Computed values

At the non-SCC DFTB (tight binding) level, SiO<sub>2</sub> [P6<sub>4</sub>22] shows a lowest optical phonon frequency at Γ (imaginary shown as negative) of -50.40 cm⁻¹. According to SevenNet-l3i5 (machine-learned potential), GaAl<sub>2</sub>P<sub>2</sub>As [Cm] has a lowest optical phonon frequency at Γ (imaginary shown as negative) of 72.14 cm⁻¹. According to r²SCAN, NbVN<sub>2</sub> [Pmm2] has a lowest optical phonon frequency at Γ (imaginary shown as negative) of 262.1 cm⁻¹. At the r²SCAN level, CaF2-type NiSi<sub>2</sub> shows a lowest optical phonon frequency at Γ (imaginary shown as negative) of 319.6 cm⁻¹. At the PET-OMat-S (machine-learned potential) level, Nb<sub>2</sub>TaPdSi<sub>4</sub> [Pm] shows a lowest optical phonon frequency at Γ (imaginary shown as negative) of 82.27 cm⁻¹. According to MACE-MPA-0 (machine-learned potential), ordered Sn<sub>0.25</sub>Si<sub>0.75</sub>O<sub>2</sub> [Fmm2] has a lowest optical phonon frequency at Γ (imaginary shown as negative) of -136.4 cm⁻¹. According to rev-vdW-DF2, a 2D sheet of AlN (in-plane strain: +0.8%, biaxial) has a lowest optical phonon frequency at Γ (imaginary shown as negative) of 426.0 cm⁻¹. At the RPBE level, α-GeTe shows a lowest optical phonon frequency at Γ (imaginary shown as negative) of 105.2 cm⁻¹. At the MACE-MPA-0 (machine-learned potential) level, Sn<sub>2</sub>Ge<sub>7</sub>C<sub>3</sub> [P3m1] shows a lowest optical phonon frequency at Γ (imaginary shown as negative) of 23.59 cm⁻¹. At the PW91 level, YPtBi [F-43m] (-0.8% axial strain in the [001] direction) shows a lowest optical phonon frequency at Γ (imaginary shown as negative) of 108.8 cm⁻¹. At the PBE level, ScAlO<sub>3</sub> [R3c] shows a lowest optical phonon frequency at Γ (imaginary shown as negative) of 230.4 cm⁻¹. According to PET-OMat-S (machine-learned potential), ordered RuGe<sub>0.25</sub>Si<sub>0.75</sub> [R3] has a lowest optical phonon frequency at Γ (imaginary shown as negative) of 135.1 cm⁻¹. According to MACE-MPA-0 (machine-learned potential), a sheet of BiSbSeTe2 (+0.8% uniaxial strain in its plane, at right angles to a shortest lattice vector) has a lowest optical phonon frequency at Γ (imaginary shown as negative) of 38.43 cm⁻¹. At the PET-OMat-S+D3(BJ) (machine-learned potential) level, CdI2-type HfSe<sub>2</sub> (-0.5% biaxial strain parallel to (0001)) shows a lowest optical phonon frequency at Γ (imaginary shown as negative) of 87.55 cm⁻¹. According to PET-OMat-S (machine-learned potential), famatinite-type Ga<sub>0.75</sub>Al<sub>0.25</sub>As (+0.5% biaxial strain parallel to (100)) has a lowest optical phonon frequency at Γ (imaginary shown as negative) of 77.08 cm⁻¹. According to PBEsol, Zr<sub>2</sub>CN [P4/mmm] (+1.5% biaxial strain parallel to (100)) has a lowest optical phonon frequency at Γ (imaginary shown as negative) of 206.6 cm⁻¹. At the CHGNet 0.3.0 (machine-learned potential) level, B20 RuSi (+0.75% biaxial strain parallel to (001)) shows a lowest optical phonon frequency at Γ (imaginary shown as negative) of 77.01 cm⁻¹. At the PBEsol level, ordered Mg<sub>0.5</sub>Zn<sub>0.5</sub>O [P-6m2] (+1.6% axial strain in the [0001] direction) shows a lowest optical phonon frequency at Γ (imaginary shown as negative) of 172.4 cm⁻¹, an ε<sub>∞</sub> (isotropic average) of 3.939 and a directionally averaged long-wavelength refractive index of 1.985. According to PBE, a sheet of WMoS2Se2 (+3.2% uniaxial strain along a shortest lattice vector) has a lowest optical phonon frequency at Γ (imaginary shown as negative) of 112.9 cm⁻¹. At the PBE+D3(BJ) level, 3R-MoS<sub>2</sub> (under biaxial strain of +2.25% in the (0001) plane, other dimensions fixed) shows a lowest optical phonon frequency at Γ (imaginary shown as negative) of 278.5 cm⁻¹. According to MACE-MPA-0 (machine-learned potential), FeAl [Pm-3m] (-2% uniaxial strain along [001]) has a lowest optical phonon frequency at Γ (imaginary shown as negative) of 296.8 cm⁻¹. At the PET-MAD-S 1.6 (machine-learned potential) level, LiBiO3 [P21/c] shows a lowest optical phonon frequency at Γ (imaginary shown as negative) of 59.29 cm⁻¹. At the SevenNet-0 (machine-learned potential) level, MgTiO<sub>3</sub> [R-3c] shows a lowest optical phonon frequency at Γ (imaginary shown as negative) of -238.9 cm⁻¹. According to PET-OMat-S (machine-learned potential), SrMn<sub>2</sub>O<sub>4</sub> [C2/c] has a lowest optical phonon frequency at Γ (imaginary shown as negative) of 21.81 cm⁻¹. According to PBEsol, CaLaAlO<sub>4</sub> [I4mm] (same cell size and shape as SrLaAlO<sub>4</sub>) has a lowest optical phonon frequency at Γ (imaginary shown as negative) of 107.9 cm⁻¹. At the PBEsol level, rhombohedral Al4C3 [R-3m] (+3% uniaxial strain along [0001], other dimensions held) shows a lowest optical phonon frequency at Γ (imaginary shown as negative) of 166.6 cm⁻¹. According to PET-MAD-S 1.6 (machine-learned potential), CaMg<sub>2</sub>Bi<sub>2</sub> [P-3m1] (+3% [0001] uniaxial strain, lateral dimensions fixed) has a lowest optical phonon frequency at Γ (imaginary shown as negative) of 55.84 cm⁻¹. According to EAM (force field), CoPd<sub>2</sub>Ni [Pmm2] has a lowest optical phonon frequency at Γ (imaginary shown as negative) of 107.0 cm⁻¹. At the PET-OMAD-S (machine-learned potential) level, BiNb<sub>2</sub>SbS<sub>4</sub> [P-3m1] shows a lowest optical phonon frequency at Γ (imaginary shown as negative) of 19.36 cm⁻¹. According to LDA, LiBSe<sub>2</sub> [P3m1] (+3% biaxial strain parallel to (0001)) has a lowest optical phonon frequency at Γ (imaginary shown as negative) of 28.08 cm⁻¹. At the PBEsol level, γ-TiAl shows a lowest optical phonon frequency at Γ (imaginary shown as negative) of 271.6 cm⁻¹. According to PET-OMat-S (machine-learned potential), Hf<sub>4</sub>Nb<sub>3</sub> [Imm2] has a lowest optical phonon frequency at Γ (imaginary shown as negative) of -72.40 cm⁻¹.